Calculated properties

When the P42/mnm SnO2(110)/Fd-3m Si(111) interface, coincidence cell 4 is calculated with r2SCAN+rVV10 with HSE06 band edges, the valence band lineup (SnO2 measured from Si) is -2.66 eV and the conduction band lineup (SnO2 measured from Si) is -0.920 eV.
We ran r2SCAN+rVV10 on Pa-3 FeS2(100) covered by Fm-3m CaO(100) and found that its work per unit area to separate the interface into two free surfaces is 0.454 J m⁻², its minimum distance across the interface d_min is 3.06 Å and its interfacial dipole energy is -0.626 eV.
When P42/n Nb3Si(110)/Pnnm RuP2(010) is calculated with r2SCAN+rVV10 with HSE06 band edges (remark: this method failed a lab check: a barrier's change between two metals on one substrate), the ΦBn is -0.0442 eV and the ΦBp is 1.09 eV.
We ran HSE06 on Zn2SnGeN4 [Pmn21, no. 31] and found that its HSE06 minimum same-k energy spacing from the lowest conduction band to the next near the conduction band minimum (up to 5 eV) is 2.21 eV.
We ran r2SCAN+rVV10 on I4/mcm SrS2(112) covered by Fm-3m CaTe(100), coincidence cell 3 and found that its work per unit area to separate the interface into two free surfaces is 0.619 J m⁻², its minimum distance across the interface d_min is 2.79 Å and its interfacial dipole energy is 0.672 eV.
When a Cu(001) coating on LaInO3(001) is calculated with r2SCAN+rVV10 with HSE06 band edges, the ΦBn is 1.50 eV.
When R-3m RbTbSe2(10-14) covered by Fm-3m Mg2Si(110) is calculated with r2SCAN+rVV10, the work per unit area to separate the interface into two free surfaces is 0.808 J m⁻², the minimum distance across the interface d_min is 2.70 Å and the interfacial dipole energy is 1.49 eV.
We ran a dielectric-dependent hybrid + SOC on the junction between NaNbxSb1−xO3 (x = 0.75) and NaSbO3 grown on SrTiO3(001) and found that its valence band lineup (NaNb0.75Sb0.25O3 measured from NaSbO3) is 0.416 eV, its calculated bandgap of NaNb0.75Sb0.25O3 is 3.75 eV and its calculated bandgap of NaSbO3 is 3.31 eV.